DFT results

Compound & Symmetry & Case & Theory & Remark & Heat of solution of bulk zinc at the W-rich limit [eV] & Heat of solution of bulk zinc at the C-rich limit [eV] \\
\hline
trigonal tungsten semicarbide (W$_{2}$C) & P-31m & substitutional Zn impurity at the C site (Zn$_{C}$), most stable of the symmetry-inequivalent sites, chemical-potential limits from the pure elements or the onset of spontaneous vacancies, other compounds neglected & optB86b-vdW on r²SCAN geometries & not checked against measurements & 4.02 & 4.18 \\